Computed values

Crystal  System  Theory  Remark  Result
the reaction Rh(acac)(cod)* → Rh(cyclo[CH2CH2CHCHCH2CHCHCH])(acac)* + H* on Rh(100)  acac: acetylacetonate, cod: 1,5-cyclooctadiene  optB88-vdW//rev-vdW-DF2  the same calculation in rev-vdW-DF2 missed its lab check  activation barrier from the adsorbed reactant 0.60 eV; energy of the transition state relative to the gas-phase reactant -2.63 eV
reaction Ni(EtCp)2* → Ni(cyclo[C(CHCH3)CHCHCHCH])(EtCp)* + H* on Ni/Si-terminated NiSi(111) precovered with 7.8 Ni per nm²  1.54 nm² cell  rev-vdW-DF2  this method missed its lab check on clean surfaces' barriers; an adsorbate's ring lies on the surface, and has nearly left its metal  activation barrier from the adsorbed reactant 0.87 eV
reaction Hf(NH2)Cp2* → HfCp2* + NH2* on Hf/N-terminated HfN(100)  -  RPBE//rev-vdW-DF2  -  activation barrier from the adsorbed reactant 0.90 eV
CH3CH(CH3)OH* → CH3CH(CH2)OH* + H* on Ir(111) at a MeCp precoverage of 1.9 nm⁻²  1.61 nm² cell  optB88-vdW//rev-vdW-DF2  the same calculation in rev-vdW-DF2 missed its lab check on clean surfaces' barriers  activation barrier from the adsorbed reactant 0.88 eV
reaction Al(acac)(CH3)2* → Al(acac)(CH3)* + CH3* on Al/Ru-terminated RuAl(110)  acac: acetylacetonate  rev-vdW-DF2  this method missed its lab check  activation barrier from the adsorbed reactant 0.04 eV; energy of the transition state relative to the gas-phase reactant -2.37 eV
AlH(CH3)2* dissociation to AlH(CH3)* and CH3* on the Al-terminated Al3Ta(110) surface at a precoverage of 7.2 Br nm⁻²  1.4 nm² cell  rev-vdW-DF2  this method missed its lab check on clean surfaces' barriers; the surface itself rearranges; the layer rearranges into a lower form than its reference; the layer has a lower arrangement that the search missed; counts from the reactant's rearranged layer; the top may be too high, as its layer is in a higher form than the reactant's; may include a further rebuilding of the surface  activation barrier from the adsorbed reactant 0.61 eV
Si2Cl6(ads) → 2 SiCl3(ads) on CoSi2(111) (Si-terminated) with a preadsorbed Cl coverage of 8.1 nm⁻²  1.12 nm² cell  RPBE//rev-vdW-DF2  the surface itself rearranges; the barrier may be too high, as the path starts above the reactants' lowest state; the layer rearranges into a higher form than its reference, and a lower one may exist; only an estimate, as no saddle converged; further bonds break past the saddle; the reactant is unbound in this method, so this means little  activation barrier from the adsorbed reactant 8.51 eV
CH2OH* → CH2* + OH* on Al-terminated NiAl(100)  -  optB88-vdW//rev-vdW-DF2  the same calculation in rev-vdW-DF2 missed its lab check  activation barrier from the adsorbed reactant 0.45 eV
the reaction CHCHCCHCH2CHC* → CCHCH2CHCCHC* + H* on Pt(111)  -  rev-vdW-DF2  this method missed its lab check  activation barrier from the adsorbed reactant 0.85 eV
the reaction (CH3)3CNH2* → CH3C(CH2)(CH3)NH2* + H* on Mo(110) precovered with 2.9 (CH3)3CN per nm²  1.75 nm² cell  RPBE//rev-vdW-DF2  the reactant is unbound in this method, so this means little  activation barrier from the adsorbed reactant 1.22 eV
elementary step AlH(CH3)2Cl* → AlH(CH3)2* + Cl* on the Al/Cu-terminated θ-CuAl2(101) surface  -  r2SCAN+rVV10//rev-vdW-DF2  the same calculation in rev-vdW-DF2 missed its lab check; a bond is so stretched that an adsorbate may be little more than its pieces  activation barrier from the adsorbed reactant 0.45 eV
Ru(acac)3* ⟶ Ru(CH3C(O)CHC(CH2)O)(acac)2* + H* over Ru(0001) at a precoverage of 15.7 Si nm⁻²  1.59 nm² cell, acac: acetylacetonate  rev-vdW-DF2  this method missed its lab check on clean surfaces' barriers; the search may have missed a lower arrangement of the layer  activation barrier from the adsorbed reactant 0.76 eV; reverse activation barrier from the separately adsorbed products 3.14 eV; energy of the transition state relative to the gas-phase reactant -0.42 eV
H elimination from adsorbed Rh(CH2CHCH2)(CO)2 to adsorbed Rh(CH2CHCH)(CO)2 on Si-terminated RhSi(011) (MnP-type, lattice axes b < a < c) carrying 20.2 Rh/nm²  1.58 nm² cell  RPBE//rev-vdW-DF2  an adsorbed state may be short-lived; it may split as it lands; the barrier may be too high, as the path starts above the reactants' lowest state  activation barrier from the adsorbed reactant 0.83 eV
decomposition of adsorbed Mo(NH3)(PF3)2 to adsorbed Mo(PF3)2 and NH3 over the Mo/N-terminated (001) surface of β-Mo2N  -  optB88-vdW//rev-vdW-DF2  the same calculation in rev-vdW-DF2 missed its lab check  activation barrier from the adsorbed reactant 0.71 eV
reaction Nb(CH3)3Cl2* → Nb(CH2)(CH3)2Cl2* + H* on Si-terminated NbSi2(10-12) precovered with 6.5 CH3 per nm²  1.53 nm² cell  optB88-vdW//rev-vdW-DF2  the same calculation in rev-vdW-DF2 missed its lab check on clean surfaces' barriers; the surface itself rearranges; the barrier may be far too high, as the path may not begin at the reactant's lowest pose; the saddle has no imaginary mode on a rigid slab; the layer rearranges into a higher form than its reference, and a lower one may exist; may include a further rebuilding of the surface  activation barrier from the adsorbed reactant 1.19 eV
the reaction SiHCl3* → SiHCl2* + Cl* on Si-terminated tetragonal MoSi2(112) precovered with 14.5 F per nm²  1.24 nm² cell  rev-vdW-DF2  this method missed its lab check on clean surfaces' barriers; the surface itself rearranges; the layer has a lower arrangement that the search missed; the layer rearranges into a higher form than its reference, and a lower one may exist; may include a further rebuilding of the surface  activation barrier from the adsorbed reactant 3.19 eV
reaction TaBr5* → TaBr4* + Br* on Si-terminated TaSi2(10-12) precovered with 6.5 CH3 per nm²  1.53 nm² cell  rev-vdW-DF2  this method missed its lab check on clean surfaces' barriers; the surface itself rearranges; the saddle has no imaginary mode on a rigid slab; the layer rearranges into a higher form than its reference, and a lower one may exist; getting through the layer probably has a higher barrier  activation barrier from the adsorbed reactant 0.41 eV
elementary step SiH3Cl* → SiH3* + Cl* on the Si termination of Mo3Si(110) at 7.4 nm⁻² Br precoverage  1.35 nm² cell  RPBE//rev-vdW-DF2  the layer rearranges into a higher form than its reference, and a lower one may exist; the reactant is unbound in this method, so this means little  activation barrier from the adsorbed reactant 2.27 eV
loss of one Br atom from adsorbed SiHBr to the surface, forming SiH* and Br*, on Si-terminated Mo5Si3(110)  -  RPBE//rev-vdW-DF2  -  activation barrier from the adsorbed reactant 0.66 eV
reaction Ni(CH2CHCH2)(Cp)* → Ni(CH2CCH2)(Cp)* + H* on Ni-terminated δ-Ni2Si(100) (axes b < a < c) precovered with 1.9 CH2CHCH2 per nm²  1.05 nm² cell  optB88-vdW//rev-vdW-DF2  the same calculation in rev-vdW-DF2 missed its lab check on clean surfaces' barriers; the layer rearranges into a higher form than its reference, and a lower one may exist; an adsorbate's ring lies on the surface, and has nearly left its metal; close to its periodic image, so may depend on the cell's size; DFT didn't follow the whole path  activation barrier from the adsorbed reactant 1.27 eV
the reaction Ti(CH3CH(CH3)O)3* → Ti(CH3CH(CH3)O)2* + CH3CH(CH3)O* on Si/Ti-terminated C54-TiSi2(131) (axes a < b < c)  -  RPBE//rev-vdW-DF2  the barrier may be too low, as DFT didn't follow the whole path  activation barrier from the adsorbed reactant 1.44 eV
elementary step SiH2I2* → SiH2I* + I* on the Si termination of NiSi2(111) at 15.6 nm⁻² Ni precoverage  1.15 nm² cell  RPBE//rev-vdW-DF2  an adsorbed state may be short-lived; it may split as it lands  activation barrier from the adsorbed reactant 0.05 eV
reaction Cu(acac)2* → Cu(acac)* + acac* on Al/Cu-terminated η2-CuAl(001) (axes b < c < a)  acac: acetylacetonate  RPBE//rev-vdW-DF2  it probably has a faster way to split; the top lies below the separated reactants or products  activation barrier from the adsorbed reactant -0.05 eV; energy of the transition state relative to the gas-phase reactant -2.34 eV
reaction Ti(N(CH3)2)CpN* → Ti(N(CH3)2)(Cp)* + N* on N/Ti-terminated TiN(100)  -  rev-vdW-DF2  this method missed its lab check  activation barrier from the adsorbed reactant 2.71 eV
bond scission step CHCCHCC* → CCCHCC* + H* on the Al/Co-terminated (110) facet of CoAl at an initial coverage of 4.4 O* per nm²  0.91 nm² cell  optB88-vdW//rev-vdW-DF2  the same calculation in rev-vdW-DF2 missed its lab check on clean surfaces' barriers; the layer rearranges into a lower form than its reference; counts from the reactant's rearranged layer  activation barrier from the adsorbed reactant 0.68 eV; reverse activation barrier from the separately adsorbed products 1.00 eV
surface step CH2OH* → CH2* + OH* on Al-terminated ZrAl3(110) with the D0₂₃ structure  -  RPBE//rev-vdW-DF2  -  activation barrier from the adsorbed reactant 0.74 eV
elementary step SiCl(CH3)3* + * → SiCl(CH3)2* + CH3* on Ni(111)  -  optB88-vdW//rev-vdW-DF2  the same calculation in rev-vdW-DF2 missed its lab check; a lower path, on which other bonds change too, may exist  activation barrier from the adsorbed reactant 1.55 eV; energy of the transition state relative to the gas-phase reactant 0.87 eV
the reaction H2* → 2 H* on Al/Rh-terminated RhAl(110) precovered with 15.8 Al per nm²  1.01 nm² cell  RPBE//rev-vdW-DF2  the surface itself rearranges  activation barrier from the adsorbed reactant 0.99 eV; reverse activation barrier from the separately adsorbed products 1.16 eV; energy of the transition state relative to the gas-phase reactant 1.01 eV
reaction Cu(P(CH3)3)(acac)* → Cu(CH3C(O)CHC(CH2)O)(P(CH3)3)* + H* on Cu(111)  acac: acetylacetonate  optB88-vdW//rev-vdW-DF2  the same calculation in rev-vdW-DF2 missed its lab check  activation barrier from the adsorbed reactant 1.19 eV; energy of the transition state relative to the gas-phase reactant -0.82 eV
SiHCl3* ⟶ SiHCl2* + Cl* on a 7.6 nm⁻² Si-precovered, Si-terminated IrSi(011) surface (b < a < c)  1.57 nm² cell  r2SCAN+rVV10//rev-vdW-DF2  the same calculation in rev-vdW-DF2 missed its lab check on clean surfaces' barriers; the saddle is mainly another motion than the bond's breaking  activation barrier from the adsorbed reactant 0.40 eV; energy of the transition state relative to the gas-phase reactant -0.07 eV